Q: What does PBEsol give for cubic Mn₃Ir (Fm3̄m) (remark: doubtful)?
A: The volume is 12 Å³/atom.

Q: What does PET-OMAD-S (machine-learned potential) give for orthorhombic SrLaNiO₄ (Cmcm)?
A: The volume is 13 Å³/atom.

Q: What does PBEsol give for YPS (P4/nmm)?
A: The volume is 19 Å³/atom.

Q: What does PBEsol give for monoclinic InAl₄As₃Sb₂ (Cm)?
A: The volume is 26 Å³/atom.